Computed values

Compound & Space group & System & Theory & Remark & Defect formation energy [eV] \\
\hline
fluorite-type nickel disilicide & - & neutral vacancy on the Si sublattice, 24-atom cell, Si-rich & r2SCAN & - & 0.6 \\
LiGeTaO$_{5}$ & C2/c & neutral vacancy on the Ta sublattice, 32-atom cell, from the pure elements & MACE-MPA-0 (machine-learned potential) & - & 18.2 \\
In$_{4}$S$_{5}$Se & C2 & neutral S on the Se site, 40-atom cell, from the pure elements & LDA & - & -0.4 \\
NbTaC & P3m1 & neutral Ta self-interstitial, 27-atom cell, from the pure elements & PET-OMat-S (machine-learned potential) & - & 7.8 \\
Ag11CuSn4 & Fmm2 & neutral Sn vacancy (site 1 of 2), 32-atom cell, from the pure elements & optB86b-vdW & doubtful: it includes the strain energy of another functional's geometry & 1.3 \\
ScLaSb & I4/mmm & neutral Sb on the Sc site, 30-atom cell, from the pure elements & PBEsol & - & -0.3 \\
SnZrSe$_{4}$ & - & neutral Se on the Sn site in a sheet, 36-atom cell, from the pure elements & PET-MAD-S 1.6 (machine-learned potential) & - & 1.9 \\
W$_{4}$GeSi$_{7}$ & Amm2 & neutral vacancy on the W sublattice (next to 3 Ge and 7 Si), 36-atom cell, from the pure elements & PBEsol & - & 2.6 \\
AlIn$_{5}$N$_{6}$ & P3m1 & neutral vacancy on the In sublattice (site 2 of 5), 36-atom cell, from the pure elements & PET-OMat-S (machine-learned potential) & - & 5.9 \\
CuSrSb & P6$_{3}$/mmc & neutral vacancy on the Cu sublattice, 24-atom cell, from the pure elements & r2SCAN & doubtful: it includes the strain energy of another functional's geometry & 0.2 \\
wurtzite ZnS & P63mc & neutral S vacancy, 36-atom cell, Zn-rich & PBE+D4 & doubtful: it includes the strain energy of another functional's geometry & 1.9 \\
ZnAl2SiO6 & P-3m1 & neutral Zn vacancy, 40-atom cell, from the pure elements & PBE+D3(BJ) & - & 5.5 \\